DFT results

Formula, Symmetry, Method, Result
Na2LaSbTe4, P2/m, HSE06, shear modulus (Hill average) 16.52 GPa; Young's modulus (Hill average) 41.63 GPa; Poisson's ratio (Hill average) 0.260; longitudinal speed of sound in a polycrystal 3.162 km/s; transverse speed of sound in a polycrystal 1.800 km/s; elastic Debye temperature 185.2 K
In6AlGaPtO8, F-43m, HSE06, shear modulus (Hill average) 62.79 GPa; Young's modulus (Hill average) 164.8 GPa; energy of mixing from In6Ga2PtO8 and In6Al2PtO8 in the Fm-3m structure -0.212 meV/atom; Poisson's ratio (Hill average) 0.312; longitudinal speed of sound in a polycrystal 5.572 km/s; transverse speed of sound in a polycrystal 2.911 km/s
Ba3Cu6SiGe2, C2/m, SevenNet-l3i5 (machine-learned potential), shear modulus (Hill average) 20.82 GPa; Young's modulus (Hill average) 55.52 GPa; highest zone-centre vibration of the computed cell 326.7 cm⁻¹; energy of mixing from BaCu2Si and BaCu2Ge in the R-3m structure -1.685 meV/atom; Poisson's ratio (Hill average) 0.333; longitudinal speed of sound in a polycrystal 3.717 km/s
In3GaAl2P6, Cm, PET-OMAD-S (machine-learned potential), shear modulus (Hill average) 34.67 GPa; Young's modulus (Hill average) 89.72 GPa; highest zone-centre vibration of the computed cell 427.7 cm⁻¹; Poisson's ratio (Hill average) 0.294; Vickers hardness (empirical estimate) 5.235 GPa; longitudinal speed of sound in a polycrystal 5.463 km/s
La3Ag2NiGa3, P-62m, SevenNet-l3i5 (machine-learned potential), shear modulus (Hill average) 14.02 GPa; Young's modulus (Hill average) 38.63 GPa; elastic constant C11 62.33 GPa; elastic constant C12 38.57 GPa; elastic constant C13 52.06 GPa; elastic constant C33 83.74 GPa
InAl3P2Sb2, R3m, PET-MAD-S 1.6 (machine-learned potential), shear modulus (Hill average) 30.47 GPa; Young's modulus (Hill average) 78.14 GPa; elastic constant C11 105.7 GPa; elastic constant C12 39.60 GPa; elastic constant C13 31.83 GPa; elastic constant C33 120.2 GPa
Ag2SiTe3, P2_1/c, PET-OMAD-S (machine-learned potential), shear modulus (Hill average) 13.19 GPa; Young's modulus (Hill average) 34.98 GPa; Poisson's ratio (Hill average) 0.326; longitudinal speed of sound in a polycrystal 2.859 km/s; transverse speed of sound in a polycrystal 1.452 km/s; elastic Debye temperature 160.1 K
CdZn3Se2Te2, Cm, MACE-MPA-0 (machine-learned potential), shear modulus (Hill average) 20.19 GPa; Young's modulus (Hill average) 52.92 GPa; Poisson's ratio (Hill average) 0.310; longitudinal speed of sound in a polycrystal 3.722 km/s; transverse speed of sound in a polycrystal 1.952 km/s; elastic Debye temperature 213.4 K
NbW2Mo4, Fmmm, PET-OMat-S (machine-learned potential), shear modulus (Hill average) 107.6 GPa; Young's modulus (Hill average) 282.2 GPa; Poisson's ratio (Hill average) 0.311; longitudinal speed of sound in a polycrystal 5.641 km/s; transverse speed of sound in a polycrystal 2.952 km/s; elastic Debye temperature 388.3 K
Hf2Rh2Au, P4/mbm, MACE-MPA-0 (machine-learned potential), shear modulus (Hill average) 34.00 GPa; Young's modulus (Hill average) 94.71 GPa; elastic constant C11 172.0 GPa; elastic constant C12 152.7 GPa; elastic constant C13 125.2 GPa; elastic constant C33 178.4 GPa
Bi4STeSe4, Cm, GFN1-xTB (tight binding), shear modulus (Hill average) 20.11 GPa; Young's modulus (Hill average) 53.79 GPa; highest zone-centre vibration of the computed cell 258.9 cm⁻¹; energy of mixing from Bi4STe5 and Bi4SSe5 in the Cm structure -4.616 meV/atom; Poisson's ratio (Hill average) 0.337
MgYAl4, Immm, PET-OMAD-S (machine-learned potential), shear modulus (Hill average) 41.00 GPa; Young's modulus (Hill average) 100.7 GPa; Poisson's ratio (Hill average) 0.228; longitudinal speed of sound in a polycrystal 6.081 km/s; transverse speed of sound in a polycrystal 3.610 km/s; elastic Debye temperature 442.5 K